DFT results

DFT (r2SCAN) run on hexagonal intermetallic Ti2Al [P-62m, No. 189], (10-10) surface plane, 13.0 Å thick finished: work function φ = 3.4 eV
DFT (LDA) run on monoclinic intermetallic LaGa3 [C2/m, No. 12], (001) surface plane, 13.9 Å thick finished: work function φ = 4.0 eV
r²SCAN+SOC run on monoclinic Pd8Al2Sb (palladium aluminum antimonide) [C2/m, No. 12], (100) surface plane, 13.2 Å thick finished: work function φ = 4.5 eV
DFT (r2SCAN) run on tetragonal intermetallic FePtCu2 [I-4m2, No. 119], (100) surface plane, 5.5 Å thick finished: work function φ = 4.7 eV
r²SCAN+D3(BJ) run on monoclinic intermetallic Ag8In2Sn [C2/m, No. 12], (110) surface plane, 8.1 Å thick finished: work function φ = 4.1 eV
DFT (r2SCAN) run on Ba3CaMg2 [P4/mmm], (110) surface, 9.0 Å film finished: work function φ = 2.5 eV
rMS-RPBEl run on cubic palladium phosphide sulfide [P213, No. 198], (001) surface plane, 8.7 Å thick finished: work function φ = 5.1 eV
hybrid DFT (HSE06) run on Mg2LaAu4Zn [R-3m], (10-10) surface, 3.9 Å film finished: work function φ = 3.1 eV
optPBE-vdW run on monoclinic ordered Cd0.8Hg0.2O [C2/m, No. 12], (100) surface plane, 19.3 Å thick finished: work function φ = 5.0 eV
SOGGA run on Sr2CaAg3 [P-3m1], (10-10) surface, 4.6 Å film finished: work function φ = 2.5 eV
DFT (r2SCAN) run on trigonal TaNi2P2 (tantalum nickel phosphide) [P-3m1, No. 164], (10-11) surface plane, 13.8 Å thick finished: work function φ = 4.5 eV
DFT-PBEsol run on tetragonal YNi4Sb2 (yttrium nickel antimonide) [P42/mnm, No. 136], (100) surface plane, 3.7 Å thick finished: work function φ = 4.4 eV